Simulation summary

1. gaseous Mo(CO)5(SMe2), name: pentacarbonyl(dimethyl sulfide)molybdenum: ωB97X-D3(BJ) minimum Mo–C distance between central atom and ligand 1.992 Å, maximum Mo–C distance (central atom to ligand) 2.058 Å, molybdenum–sulfur distance 2.528 Å, smallest ∠(C–Mo–C) 89 °, largest carbon–molybdenum–carbon bond angle 180 °, smallest carbon–molybdenum–sulfur angle 89 °